Within DFT-r2SCAN, Li2VO3 in C2/m is found to have a ΔE_f of -2.52 eV atom⁻¹.